Simulation summary

r2SCAN+rVV10 gives the (111) face of cubic Ni6In2N (space group No. 225) (4.3 Å film) an average DOS within approximately ±0.2 eV of the Fermi level of 0.879 states/eV per atom.
optPBE-vdW predicts that the (010) surface of TiAg2Cu3Al4 (space group Cm) (8.3 Å film) has an average DOS within approximately ±0.2 eV of the Fermi level of 0.509 states/eV per atom.
TASK predicts that the (100) face of tetragonal SrRu2Ge2 (space group No. 139) (6.4 Å film) has an average DOS within approximately ±0.2 eV of the Fermi level of 0.493 states/eV per atom.
MVS gives the (010) surface of BaPt2AsSb (space group P21/m) (4.6 Å film) (remark: doubtful) an average DOS within approximately ±0.2 eV of the Fermi level of 0.427 states/eV per atom.
HSEsol predicts that the (100) face of monoclinic CaMg2Zn9 (space group No. 12) (8.5 Å film) has an average DOS within approximately ±0.2 eV of the Fermi level of 0.305 states/eV per atom.
r2SCAN gives W2Mo (space group I4/mmm) an average DOS within approximately ±0.2 eV of the Fermi level of 0.454 states/eV per atom and a Fermi velocity averaged over the Fermi surface of 7.584 10⁵ m/s.
OFR2 gives tetragonal NbRu5Si4 (space group No. 123) (remark: doubtful) an average DOS within approximately ±0.2 eV of the Fermi level of 0.362 states/eV per atom.
HSE03 gives the (110) surface of SrMgLaIn (space group F-43m) (14.0 Å film) an average DOS within approximately ±0.2 eV of the Fermi level of 0.560 states/eV per atom.
LDA gives orthorhombic Ta5Mo (space group No. 65) an average DOS within approximately ±0.2 eV of the Fermi level of 1.126 states/eV per atom.
vdW-DF predicts that Ti2Mo2Rh (space group I4/mmm) has an average DOS within approximately ±0.2 eV of the Fermi level of 0.482 states/eV per atom.
r2SCAN gives the (100) surface of MgY2Cu2 (space group P4/mbm) (7.6 Å film) (remark: doubtful) an average DOS within approximately ±0.2 eV of the Fermi level of 0.747 states/eV per atom.
rVV10 predicts that a 2D form of orthorhombic palladium(IV) fluoride (PdF4) (space group No. 64) (1 layer) has an average DOS within approximately ±0.2 eV of the Fermi level of 0.767 states/eV per atom.
PBEsol predicts that orthorhombic Rh2AgZn3 (space group No. 65) has an average DOS within approximately ±0.2 eV of the Fermi level of 0.163 states/eV per atom, a VRH shear modulus G of 72.20 GPa, a Young's modulus (Voigt–Reuss–Hill average) of 189.8 GPa, a ν_VRH of 0.314, a longitudinal sound speed in the polycrystalline material of 5.082 km/s and a polycrystalline transverse sound velocity of 2.646 km/s.
HISS predicts that the (110) face of tetragonal CaSc2Pt3 (space group No. 123) (9.2 Å film) (remark: doubtful) has an average DOS within approximately ±0.2 eV of the Fermi level of 0.400 states/eV per atom.
SOGGA predicts that tetragonal Sr3Au2Sn (space group No. 123) has an average DOS within approximately ±0.2 eV of the Fermi level of 0.550 states/eV per atom.
r2SCAN gives the (10-10) surface of MgLaRu (space group P-62m) (12.5 Å film) an average DOS within approximately ±0.2 eV of the Fermi level of 0.505 states/eV per atom.
LDA gives the (010) face of orthorhombic Zr5TiZn6 (space group No. 65) (13.8 Å film) an average DOS within approximately ±0.2 eV of the Fermi level of 0.752 states/eV per atom.
r2SCAN predicts that a (100)-oriented film of RuIr2Co (about 8 Å thick ({110} on the underlying tetragonal axes), with Ni for the outermost Ru) has an average DOS within approximately ±0.2 eV of the Fermi level of 0.978 states/eV per atom, a spin polarisation near the Fermi level of -7.32 % and a maximum atom-resolved spin moment of 2.087 μB.
HSE06 gives hexagonal Sc3Rh2PdGa3 (space group No. 189) (remark: doubtful) an average DOS within approximately ±0.2 eV of the Fermi level of 0.483 states/eV per atom.
HSE06 gives the (11-20) face of hexagonal TaFeGe (space group No. 186) (8.1 Å film) an average DOS within approximately ±0.2 eV of the Fermi level of 0.301 states/eV per atom, a spin polarisation near the Fermi level of -40.78 % and a maximum atom-resolved spin moment of 3.212 μB.
vdW-DF3-opt2 gives the (10-10) surface of La3RhPt2In3 (space group P-62m) (19.9 Å film) an average DOS within approximately ±0.2 eV of the Fermi level of 0.717 states/eV per atom.
r2SCAN gives a (110)-oriented film of HfTiNbSn (about 12 Å thick, with Al for the outermost Sn) an average DOS within approximately ±0.2 eV of the Fermi level of 0.969 states/eV per atom.
r2SCAN+rVV10 gives the (010) face of orthorhombic WAlO4 (space group No. 65) (10.0 Å film) an average DOS within approximately ±0.2 eV of the Fermi level of 0.316 states/eV per atom.
HSE06 predicts that Mg2Rh3In (space group Cmmm) has an average DOS within approximately ±0.2 eV of the Fermi level of 0.316 states/eV per atom.